Simulation summary

one strontium atom on a suspended hexagonal BN single layer with a four-atom nanopore centred on a missing N site, its three neighbours also missing; HSE06+rVV10 on r2SCAN+rVV10 geometries (remark: the same calculation in r2SCAN+rVV10 missed its lab check); E_sheet + E_free atom − E_sheet+atom at the most stable site: 8.51 eV; energy at the penetration transition state, referenced to the free atom: -8.40 eV; energy of the lowest-energy site referenced to the adatom on the pristine sheet: -8.27 eV; energy difference between the penetration transition state and an adatom on the pristine sheet, positive if the transition state is higher: -8.16 eV
dissociative electron capture by gaseous TiCl(OH)2 to form the TiCl(OH)⁻ anion and neutral OH; ωB97M-V//ωB97X-D3(BJ) (remark: not checked against measurements); thermochemical threshold at 0 K: 4.07 eV
WO2Cl2 [Pmc21]; RPBE//rev-vdW-DF2 (remark: not checked against measurements; has imaginary modes); ΔE_f (from solid W and O₂ gas and Cl₂ gas): -1.54 eV per atom
the gas-phase dissociation Ga(SiCl3)Cl2⁻ → GaCl2⁻ + SiCl3; ωB97M-V//ωB97X-D3(BJ) (remark: not checked against measurements); D(0 K): 1.84 eV
gas-phase reaction cyclo[CH(CH2CH3)CH2CH2CH2CH2] → cyclo[CH(CH2)CH2CH2CH2CH2] + CH3; optB88-vdW//PBE0-D3(BJ) (remark: not checked against measurements); reaction enthalpy Δ_rH at T = 298 K: 357.2 kJ/mol
amorphous SiO2 surface with an OH density of 4.1 nm⁻², reaction O-H* + MoOCl4 → O-MoOCl3* + HCl at a full inhibitor layer of bis(dimethylamino)dimethylsilane (bound by SiMe2(NMe2)2 + H* → SiC4H12N* + C2H7N; 2.1 per nm²), less one molecule per cell,, A = 1.45 nm² per cell; HSE06-D3(BJ)//r2SCAN+rVV10 (remark: not checked against measurements; its electronic state is in doubt; one patch of a glass that a learned potential made; the reference layer relaxed to a lower form; the slab has a lower form); TS energy relative to separated reactants: 0.22 eV; E_TS(inhibited) − E_TS(uninhibited), each at its best site: 0.63 eV
aqueous conversion of [Ni(NO3)(H2O)5]⁺ (octahedral, triplet, ligand bound by 1 O) to [Ni(NO3)(H2O)4]⁺ (octahedral, triplet, ligand bound by 2 O), balanced by liquid water; ligand, in any protonation state: nitrate; LC-ωPBE-D3(BJ)/SMD//B3LYP-D4 with no outer waters (remark: not checked against measurements); standard Gibbs energy change (ΔG°, 25 °C): 7.0 kJ/mol
HfSe2/HfSe2 bilayer in AbC CbA registry with the top layer rotated in plane by 180°, biaxial strain of -4%, stacking sequence read from the bottom up, capital letters denote anions; r2SCAN+rVV10 (remark: not checked against measurements); energy difference relative to the AbC AcB stacking configuration: 67.00 meV per unit cell; interlayer spacing d (between the facing atomic planes): 3.696 Å
rock salt AlN with Mg on 8.33% of the cation sites and Hf on 8.33% of the cation sites, stress-free, one quasi-random Al40Mg4Hf4N48 cell; r2SCAN+rVV10 (remark: this method missed its lab check); energy above the wurtzite phase: 212.2 meV per formula unit
rhodium [Fm-3m], Zr_Rh; PBEsol (remark: this method missed its lab check); hydrostatic strain-induced shift in formation energy at ΔV/V = -1.5%: 167 meV; hydrostatic strain-induced shift in formation energy at ΔV/V = +1.5%: -162 meV; strain-induced change in formation energy, (111) biaxial strain of -2%: 332 meV; strain-induced change in formation energy, (111) biaxial strain of +2%: -315 meV; ΔE^f (σ ∥ [100], ε = -1%): 41 meV; ΔE^f (σ ∥ [100], ε = +1%): -44 meV
rutile TiO2 with 2 Al_Ti and 1 V_O per 16-f.u. cell, film orientation: (110), in-plane lattice: clamped to MoO2, space group: C2, configuration: lowest in energy found; r2SCAN+rVV10 (remark: not checked against measurements; the rutile cell can't hold a distortion that may lower it; for one orientation of the dopants); effective number of nearest neighbors around Ti: 5.3; largest deviation of Ti from its ideal lattice site: 0.43 Å; largest deviation of O from its ideal lattice site: 0.20 Å
β-ZrF4(-111), reaction Zr(hfac)* + F* + Hhfac(g) → Zr(hfac)2* + HF(g) at a top Zr atom (originally bonded to 6 F), 1.80 nm² cell; RPBE//r2SCAN+rVV10 (remark: not checked against measurements); ligand-uptake reaction energy: 1.02 eV